{"compound": "anti-ThCr2Si2-type La₂BiO₂(101) slab", "system": "11.6 Å film", "method": "PBE", "density of electronic states g(E) within roughly 0.2 eV on either side of the Fermi level [states/eV per atom]": 0.128}